First-principles data

[spin-polarized r2SCAN+rVV10 on geometries relaxed without spin] short-circuited RuO₂(100)/Pca2_1-Hf₀.₅Zr₀.₅O₂(001)/RuO₂(100) heterostructure with each electrode terminated by its O plane, 8 cation planes thick, ordered alloy, rutile RuO2 strained to fit the film, abrupt single-domain model, polarization counted from cubic fluorite, with 1/2 H added for each outermost cation at its top interface (remark: not checked against measurements; an electrode reconstructed; an energy is sensitive to spin): energy per unit area for upward polarization relative to downward = 0.37 J/m^2